Calculated properties

Q: What does MACE-MPA-0 (machine-learned potential) give for NaCl-type scandium monosulfide?
A: The energy of formation is -1.88 eV/atom.
In the lab, it shows a formation enthalpy of -413 kJ/mol (NaCl type, 298 K).

Task: estimate the GGA-PBEsol result for ScAlO3 (R32) (-1% uniaxial strain along [0001]).
Answer: mean electron mass 1.81 m_e

Q: What does SCAN give for rock-salt potassium iodide?
A: The Poisson's ratio (Hill average) is 0.280, the longitudinal speed of sound in a polycrystal is 2.685 km/s, the transverse speed of sound in a polycrystal is 1.485 km/s and the elastic Debye temperature is 139.6 K.
In the lab, KI (Fm-3m) shows a Poisson's ratio of 0.288 (rock salt, single crystal, 298 K, Hill average of single-crystal constants, ultrasonic pulse), a longitudinal speed of sound of 2.54 km/s (rock salt, single crystal, 298 K, Hill average of single-crystal constants, ultrasonic pulse), a transverse speed of sound of 1.382 km/s (rock salt, single crystal, 295 K, Hill average of single-crystal constants, ultrasonic pulse) and a Debye temperature of 132 K (cubic).

Q: What does rSCAN give for L12 Fe3Ga (in the ferromagnetic phase)?
A: The density of states within about 0.4 eV of the Fermi level is 0.444 states/eV per atom, the spin polarisation near the Fermi level is -44.62 % and the largest spin moment on one atom is 2.540 μB.
Measurements on Fe3Ga (Fm-3m) find an ordered moment of 1.5 μB (for Fe, 298 K, site A).

Q: What does GGA-PBEsol give for TaWO4 (P-42_1m)?
A: The density is 10.40 g/cm³, the mean distance to the nearest neighbour is 1.994 Å, the lattice constant a is 4.940 Å, the lattice constant c is 5.610 Å and the mean distance from the W site to its 6 nearest neighbours is 2.010 Å.

Task: estimate the optB86b-vdW result for an isolated sheet of CrNbS4 (same cell size and shape as CrNbSe4).
Answer: density of states within about 0.2 eV of the Fermi level 0.382 states/eV per atom, spin polarisation near the Fermi level 51.35 % and largest spin moment on one atom 2.680 μB

Task: estimate the HSE06@PBE result for AlBN2 (P3m1) (at 5 GPa).
Answer: calculated band gap 5.27 eV

Q: What does PBE+D3(BJ) give for ordered Mg0.5Zn0.5O (P3m1) (ordering with P3m1 symmetry, 50% of pairs unlike)?
A: The volume is 12.0 Å³/atom.

Task: estimate the r²SCAN+rVV10 result for Pb2HfSnO6 (P4/mmm) (same cell size and shape as Pb2TiSnO6).
Answer: hole mass (harmonic mean over directions) 0.491 m_e

Task: estimate the r²SCAN result for Ge3Si (R3m) (-3% biaxial strain in the (10-10) plane) (remark: without LO-TO splitting).
Answer: top optical phonon 429 cm-1

Task: estimate the rev-vdW-DF2 result for ZnSnO2 (P4mm).
Answer: mean electron mass 0.34 m_e

Task: estimate the HSE06@PBE result for ordered Sn0.5Ge1.5SiN4 (Pm) (+2.4% biaxial strain parallel to (001)).
Answer: calculated smallest direct gap 3.613 eV